Simulation summary

vdW-DF3-opt1 gives the (100) BaRh2GeP surface [I4mm, no. 107] (t_film = 8.0 Å) a density of electronic states g(E) within roughly 0.2 eV on either side of the Fermi level of 0.491 states/eV per atom.
GGA-PBEsol predicts that CsK2Br3 [P-3m1] has a volume of 39 A^3/atom.
PET-OMat-S (machine-learned potential) gives a neutral Sr monovacancy in Sr2Zn4GaSn3 [P-4m2, no. 115] (30-atom simulation cell, with respect to the elemental phases) a defect formation enthalpy ΔHf of 2.5 eV.
HSE06 predicts that the (101) Mg5Pt3 surface [I4/mcm, no. 140] (t_film = 11.7 Å) (remark: doubtful) has a density of electronic states g(E) within roughly 0.2 eV on either side of the Fermi level of 0.353 states/eV per atom.
r²SCAN gives N replacing O (site 4 of 5) in ScAlTiO5 [Cmc2_1, no. 36] (substituted fraction x = 1/30) an energy of substitution of 5.4 eV.
BEEF-vdW predicts that RhPdZnAl [P4mm, no. 99] (remark: doubtful: it includes the strain energy of another functional's geometry) has a heat of formation of -0.7 eV per atom.
EAM (force field) predicts that the (10-10) Ni5Al surface [P-62m, no. 189] (t_film = 14.9 Å) has a specific surface energy of 2.1 J m⁻².
r²SCAN+rVV10 predicts that In4AlN3P2 [R3m] has a density of electronic states g(E) within roughly 0.2 eV on either side of the Fermi level of 0.063 states/eV per atom.
BLYP gives V5B2Ge [Fmmm, no. 69] a density of electronic states g(E) within roughly 0.4 eV on either side of the Fermi level of 0.511 states/eV per atom.
HSE12s predicts that Bi replacing Sn (site 1 of 3) in Ba2CuZn3Sn4 [C222, no. 21] (substituted fraction x = 1/12) has a density of electronic states g(E) within roughly 0.4 eV on either side of the Fermi level of 0.285 states/eV per atom.
r²SCAN+rVV10 predicts that the (110) Co8Al surface [I4/mmm, no. 139] (t_film = 10.5 Å) (remark: doubtful: it includes the strain energy of another functional's geometry) has a specific surface energy of 2.9 J m⁻².
r²SCAN+SOC gives LaAu2GaSn [P4/nmm, no. 129] a volume of 22 A^3/atom.
SOGGA predicts that a neutral native Bi interstitial in Sc10Ga3Bi3 [P-62m, no. 189] (32-atom simulation cell, with respect to the elemental phases) (remark: doubtful: it includes the strain energy of another functional's geometry) has a defect formation enthalpy ΔHf of -0.9 eV.
GGA-PBEsol predicts that Y5SbSe4 [C2/m, no. 12] has a density of electronic states g(E) within roughly 0.4 eV on either side of the Fermi level of 0.472 states/eV per atom.
r²SCAN predicts that a neutral P vacancy (site 1 of 4) in Ga4Al3P7 [Imm2] (28-atom cell, from the pure elements) has a defect formation enthalpy ΔHf of 4.3 eV.
WC predicts that a neutral Mo-on-Pt antisite in MoCo4Pt [F-43m] (24-atom cell, from the pure elements) (remark: doubtful: it includes the strain energy of another functional's geometry) has a defect formation enthalpy ΔHf of 0.3 eV.
r²SCAN gives a neutral native C interstitial in Hf4BC3 [Pm-3m, no. 221] (32-atom simulation cell, with respect to the elemental phases) a defect formation enthalpy ΔHf of 0.6 eV.
GGA-PBEsol gives the (11-20) Sc2GeTe surface [R3m, no. 160] (t_film = 7.9 Å) an electron work function of 4.0 eV.
MS0 gives Ga replacing Ge in GeO2 [Pnma, no. 62] (substituted fraction x = 1/8) a cell spin magnetic moment of 1 μB and a maximum local spin moment of 0.374 μB.
PET-OMat-S (machine-learned potential) predicts that Ca substituting for Ba in BaYIn2 [P4/mmm] (1 in 8) has an energy of substitution of 0.1 eV.
HSE12 predicts that the (100) Mn5ZnGa2 surface [I4/mmm, no. 139] (t_film = 9.4 Å) (remark: doubtful: it includes the strain energy of another functional's geometry) has a specific surface energy of 0.9 J m⁻².
LDA gives neutral C in an interstitial position in Ba5InAl5 [P-6m2, no. 187] (33-atom simulation cell, with respect to the elemental phases) (remark: doubtful: it includes the strain energy of another functional's geometry) a defect formation enthalpy ΔHf of 1.5 eV.
PBEsol+D3(BJ) predicts that SrBiO3 [R3, no. 146] has a heat of formation of -2.0 eV per atom.
HSE06 gives the (100) Sr2CoTcO6 surface [I4/m, no. 87] (t_film = 10.9 Å) (remark: not the ground state) a maximum local spin moment of 2.885 μB.
r²SCAN predicts that Co2Pd2Ni5 [C2/m, no. 12] has a density of electronic states g(E) within roughly 0.4 eV on either side of the Fermi level of 0.976 states/eV per atom, a spin polarization near the Fermi level of -73.57 %, a VRH shear modulus G of 82.21 GPa, a Hill-averaged Young's modulus of 217.8 GPa, a maximum local spin moment of 2.088 μB and a Hill-averaged Poisson ratio of 0.325.
HISS gives the (001) CaGa2Al surface [Pnma, no. 62] (t_film = 16.7 Å) a calculated electronic band gap of 0.0 eV.
SevenNet-0 (machine-learned potential) gives neutral antisite Ti on the Zr sublattice (8-fold site) in ordered Zr0.75Ti0.25O2 [I-42m, no. 121] (24-atom simulation cell, with respect to the elemental phases) a defect formation enthalpy ΔHf of 2.0 eV.
LDA predicts that SnS [P4/m, no. 83] has a calculated electronic gap between occupied and empty levels of 0.000 eV.
r²SCAN gives NbCu2 [Immm, no. 71] a density of electronic states g(E) within roughly 0.4 eV on either side of the Fermi level of 0.480 states/eV per atom.
HSE06 predicts that MnGaIn [Amm2, no. 38] (remark: doubtful) has a volume of 21 A^3/atom.
TM gives the (100) SrZn2Al2 surface [I4/mmm, no. 139] (t_film = 8.4 Å) (remark: doubtful) a density of electronic states g(E) within roughly 0.2 eV on either side of the Fermi level of 0.480 states/eV per atom.
HSE06 gives CaCuZnAl [R3m, no. 160] a calculated electronic band gap of 0.0 eV.